DFT results

crystal & space group & system & method & remark & density of states N(E) averaged over approximately E_F ± 0.2 eV [states/eV per atom] \\
\hline
AgLa2Y & I-4m2 & on the lattice of MgLa2Y & mBEEF & doubtful: the average over energy may be far from the value at the Fermi level itself, and can even change the other way & 1.711 \\
rhombohedral CSi4 & R-3m & - & SCAN & - & 0.111 \\